Within r²SCAN+U, Fe2P5O16 [P2/c, no. 13] is found to have a volume of 13.8 Å³/atom.

BiLa4PTe2 [P2/m, no. 10] was studied in r²SCAN+rVV10, where its EFG tensor eigenvalue Vzz for Bi equals 3.59 ×10²¹ V/m², its asymmetry parameter η of the Bi EFG tensor equals 0.21, its abs(CQ) for Bi equals 36.6 MHz, its highest nuclear quadrupole resonance frequency of bismuth equals 6.08 MHz, its EFG tensor eigenvalue Vzz for P equals 0.36 ×10²¹ V/m² and its asymmetry parameter η of the P EFG tensor equals 0.82.